According to PBEsol, a (0 1 0)-oriented surface of Sr$_2$Pt$_2$In (C2/c) (thickness t = 8.9 Å) has a density of states N(E) averaged over approximately E$_F$ ± 0.2 eV of 0.456 states/eV per atom. At the PBEsol level, Ni$_3$AgSn$_2$Sb (Cm) shows a density of states N(E) averaged over approximately E$_F$ ± 0.2 eV of 0.467 states/eV per atom, a shear modulus (VRH average) of 41.49 GPa, a Hill Young's modulus E$_H$ of 111.2 GPa, a Poisson's ratio (Voigt–Reuss–Hill average) of 0.340, a polycrystalline longitudinal elastic wave velocity v$_l$ of 4.354 km/s and an isotropic aggregate V$_S$ of 2.143 km/s.